Simulation summary

HSE06 run on interstitial Cu at the Σ7 (321)[-111] symmetric tilt grain boundary in diamond-cubic Si, charge 0, GB area of 1.66 nm² per solute atom (remark: not checked against measurements) finished: solute trapping energy at the most stable trap site relative to an interstitial site in bulk Si, negative if trapped = -0.79 eV